DFT results

tetragonal MgCa₂Ba (1 1 0) surface (space group P4/mmm, #123), 8.3 Å film by DFT-HSE06 => electron work function 2.5 eV